Calculated properties

Formula	Space group	Case	Functional	Computed energy band gap [eV]
TbCoO3	Pnma	-	DFT-r2SCAN	0.00
(100)-oriented orthorhombic Ti3Ga surface	Pmmn	4.6 Å film	WC	0.00
monoclinic ordered CdS0.2Te0.6Se0.2	Cm	-	DFT-HSE06	0.00
tetragonal SrSeO4	I41/a	-	HLE17	4.46
HfAuAg	P4/nmm	-	HISS+SOC	0.00
(110)-oriented monoclinic Gd2Ge2O7 surface	C2/m	5.5 Å film	HSEsol	4.92
LiTl2TiCl6	R-3	(10-10) surface, 4.0 Å film	DFT-r2SCAN	0.95
(110)-oriented tetragonal Y5P4S surface	I4/m	12.5 Å film	DFT-r2SCAN	0.00
(010)-oriented monoclinic ordered In0.6Ga0.4As0.8Sb0.2 surface	Cm	4.2 Å film	DFT-r2SCAN	1.76
PtPdTe3S	P3m1	sheet, 1 layer	HISS+SOC	0.00
triclinic ordered AgBTe0.5Se1.5	P1	-	DFT-r2SCAN	1.72
(11-20)-oriented trigonal ordered AlP0.5As0.25Sb0.25 surface	P3m1	6.0 Å film	r²SCAN+rVV10	1.00